Simulation summary

PBEsol predicts that a magnesium dopant on a titanium site in TiCu2 (No. 191) (1 of 9 replaced) has a substitution energy of 1.1 eV.
PBEsol gives a germanium dopant on an aluminum site (site 1 of 3) in GaAl5N5P (No. 146) (1 of 10 replaced) (remark: doubtful) a net spin moment of the cell of 0.727 μB and a largest spin moment on one atom of 0.154 μB.
PBEsol predicts that the (010) surface of FeNi5 (Cmmm) (5.2 Å film) has a net moment of 1.1 μB/atom.
PBEsol gives a (11-20)-oriented surface of Li2TiN2 (No. 164) (slab thickness = 4.6 Å) a surface energy of 2.1 J/m2.
HSE06 gives the (100) surface of Pb3Sn2Se5 (Immm) (8.5 Å film) a calculated band gap of 1.4 eV.
PBEsol gives the (11-20) surface of Ga4N3P (R3m) (6.7 Å film) an electron affinity of 4.3 eV.
r²SCAN gives the (100) surface of In3Ga2Sn2 (C2/m) (15.3 Å film) a surface energy of 0.4 J/m2.
HSE06 predicts that a neutral sulfur vacancy defect (site 4 of 4) in CsVP2S7 (No. 5) (33-atom cell, chemical potentials of the pure elements) has a defect formation energy of 1.2 eV.